Calculated properties

Calculations on CaTi4N5 (R-3m) with DFT (r2SCAN) yield a net moment of 0.0 μB per atom.
With DFT (r2SCAN), we obtain for cubic Sc2IrPd (Fm-3m, #225) a volume of 17 Å³ per atom.
Calculations on K2TiOF4 (P4mm) with r2SCAN+rVV10, for one domain at 0 K yield a size of the longitudinal piezoelectric coefficient d along c of 23.3 pC/N.
With DFT (r2SCAN), we obtain for hexagonal KBa4Mg2Al3Bi (P-6m2, #187) a density of 3.95 g/cm³, a cohesive energy of 2.66 eV/atom and a states at Fermi level of 0.262 per eV per atom.
Calculations on rhombohedral CaSiH6 (R-3m, #166) with r2SCAN+rVV10 yield an energy of formation of -0.3 eV per atom.
With DFT (r2SCAN), we obtain for LiGaO2 (I-42d) a density-of-states mass of the electrons of 0.41 mₑ, an electron mass in the lightest direction of 0.40 mₑ, an electron mass in the heaviest direction of 0.44 mₑ, an electrons' distance to the next band at their edge of 3.09 eV, a density-of-states mass of the holes of 6.72 mₑ and a hole mass in the lightest direction of 2.06 mₑ.
With r2SCAN+rVV10, we obtain for α-ZrNI (Pmmn) a lowest optical vibration of 40 cm⁻¹ and a highest vibration at Γ, with the longitudinal shift of 670 cm⁻¹.
Calculations on monoclinic PbNbNBr4 (C2, #5) with r2SCAN+rVV10 yield a density of 5.65 g/cm³, an energy above competing phases of 161 meV/atom and a cohesive energy of 3.84 eV/atom.